Computed values

GGA-PBEsol gives cubic BAs [F-43m, No. 216] (ε_biax = +1% in the (110) plane) a lowest optical phonon frequency at Γ (imaginary shown as negative) of 673.6 cm⁻¹, a mean κ_lat (T = 300 K) of 1177 W/mK and an average lattice thermal conductivity of the isotopically pure crystal at room temperature of 1354 W/mK. In experiments on unstrained BAs (zincblende, F-43m), the thermal conductivity is 1180 W/(m K) (single crystal, 298 K, isotopically pure 11B, highest of many spots, time-domain thermoreflectance).
SevenNet-l3i5 (machine-learned potential) predicts that Ta3Ge2Si4 [C222] has a lowest optical phonon frequency at Γ (imaginary shown as negative) of 101.5 cm⁻¹.